Computed values

formula	symmetry	theory	remark	formation energy [eV/atom]	observed
tetragonal MgNi2In	P4/mmm	DFT-PBEsol	-	-0.18	-
hexagonal InGaScP3	P6_3mc	GAM	-	-0.28	-
AgAsS	Pnma	DFT-PBEsol	-	-0.06	-
tetragonal CaLaSe2	P4/mmm	hybrid DFT (HSE06)	doubtful: it includes the strain energy of another functional's geometry	-2.16	-
rhombohedral KCoSe2	R3m	mBEEF	-	-0.69	-
cubic Be5Pd	F-43m	DFT (LDA)	-	-0.34	-
trigonal Ba3Zn2	P-3m1	DFT (r2SCAN)	-	-0.10	-
tetragonal La2SbSe	P4/mmm	hybrid DFT (HSE06)	doubtful: it includes the strain energy of another functional's geometry	-1.86	-
Sn2F3Br	Cmcm	SOGGA	doubtful: it includes the strain energy of another functional's geometry	-1.90	-
tetragonal NbMo3	P4/mmm	DFT-PBEsol	-	-0.08	-
rhombohedral NaIO3	R3m	RPA@r2SCAN	-	-0.93	NaIO3 (Pnma): formation enthalpy -481.79 kJ/mol (298 K)
hexagonal Nb4AuC2S	P-6m2	hybrid DFT (HSE06)	doubtful: it includes the strain energy of another functional's geometry	-0.76	-
alpha′-Ag3In	-	hybrid DFT (HSE06)	-	-0.07	-
tetragonal Rb2SeCl4I2	I4/mmm	BLYP	-	-0.99	-
monoclinic Mg2ZrTiN4	P2/m	PET-MAD-S 1.6 (machine-learned potential)	-	-1.60	-
rhombohedral GaAl4Sb3As2	R3m	hybrid DFT (HSE06)	-	-0.35	-
monoclinic Bi4As2Se3S	Cm	DFT-PBEsol	-	-0.23	-
monoclinic InGaAl2N3As	Pm	DFT (r2SCAN)	-	-0.46	-
PtSbTe	Pmn21	hybrid DFT (HSE06)	-	-0.49	-
tetragonal Pb2CaSbBr2Cl	P4/mmm	DFT-PBEsol	-	-0.99	-
yuanjiangite (AuSn)	-	optB86b-vdW	-	-0.18	formation enthalpy -30.5 kJ/mol (hexagonal, 298 K)
trigonal W4V2CN	P-3m1	hybrid DFT (HSE06)	-	0.17	-
tetragonal TaGeSi	P4/mmm	DFT-PBEsol	-	-0.38	-
tetragonal Al4PAs2Sb	P-42m	PET-OMat-S (machine-learned potential)	-	-0.40	-
CdSnGeZnO4	Pm	rSCAN	doubtful: it includes the strain energy of another functional's geometry	-1.28	-
MgPbSi2Sb4	I-4	hybrid DFT (HSE06)	doubtful: it includes the strain energy of another functional's geometry	0.10	-
trigonal Pb2SiGe2C	P3m1	MS-PBEl	-	0.66	-
tetragonal NbNiSi	I4/mmm	hybrid DFT (HSE06)	doubtful: it includes the strain energy of another functional's geometry	-0.75	-
Ni2PdPt3Sb6	R-3	DFT-PBEsol	-	-0.38	-
BaRaSr4S6	C2/m	DFT (r2SCAN)	-	-2.43	-
Hf3S2Se3Te	P3m1	optB88-vdW	doubtful: it includes the strain energy of another functional's geometry	-1.42	-
tetragonal CuRh2	I4/mmm	DFT-PBEsol	-	0.08	-